Calculated properties

We ran PET-OMat-S (machine-learned potential) on monoclinic Gd3Rb2TlS6 (space group No. 12) and found that its volume is 27.9 Å³ per atom.
We ran rVV10 on rhombohedral TlTaF6 (space group No. 166) and found that its volume is 16.8 Å³ per atom.
We ran r2SCAN+D3(BJ)-ATM on tetragonal tin monocarbide (space group No. 136) (+1% uniaxial strain along [001]) and found that its volume is 16.8 Å³ per atom.
We ran DFT-HSE06 on monoclinic Zn5S2SeTe2 (space group No. 8) (-1% biaxial strain in the (001) plane) and found that its volume is 23.7 Å³ per atom.
We ran DFT-r2SCAN on monoclinic CsTlIn2Cl4 (space group No. 10) and found that its volume is 35.3 Å³ per atom.
When tetragonal W8Hg (space group No. 139) (+3.6% uniaxial strain along [001]) is calculated with r2SCAN+SOC, the volume is 16.6 Å³ per atom.
When NbNi2Si3 (space group Cm) is calculated with DFT-HSE06, the volume is 13.9 Å³ per atom.
When Ag2B (space group P63/mmc) is calculated with DFT-r2SCAN, the volume is 14.3 Å³ per atom.
When hexagonal LaCu2Al3 (space group No. 191) is calculated with DFT-r2SCAN, the volume is 17.6 Å³ per atom.
When cubic TiMnCoSn (space group No. 216) is calculated with LAK, the volume is 14.2 Å³ per atom.
We ran DFT-r2SCAN on monoclinic Li2CdSiS3Te (space group No. 8) and found that its volume is 22.7 Å³ per atom.
When rhombohedral CsAlC2S6 (space group No. 148) is calculated with DFT-r2SCAN, the volume is 24.5 Å³ per atom.